DFT results

Formula  Functional  Remark  Result
gas-phase insertion reaction of SiH2 with NbBr5 giving Nb(SiH2Br)Br4  PW6B95-D3(BJ)//ωB97X-D3(BJ)  the same calculation in ωB97M-V missed its lab check on transition metals' reaction enthalpies; the bond is only partly broken in the product  molar reaction enthalpy Δ_rH at T = 298 K -244.3 kJ/mol
the gas-phase reaction SiH3CH2CHCH2 → CH2CCH2 + SiH4  r²SCAN+rVV10//PBE0-D3(BJ)  not checked against measurements  enthalpy change for the reaction at 298 K 155.1 kJ/mol